Within r²SCAN, Ti2RhIr5 [Pbam] is found to have a Ti 3d partial density of states at the Fermi level per eV per Ti atom of 0.44, a Rh 4d partial density of states at the Fermi level per eV per Rh atom of 0.62 and an Ir 5d partial density of states at the Fermi level per eV per Ir atom of 0.68.
BiFe(SeO3)3 [P212121] was studied in r2SCAN+U, where its electron occupation of the 4p subshell per selenium atom equals 2.1, its centroid of the occupied Se 4p PDOS (E_VBM = 0) equals -4.70 eV, its electron occupation of the 2p subshell per oxygen atom equals 4.9 and its centroid of the occupied O 2p PDOS (E_VBM = 0) equals -2.69 eV.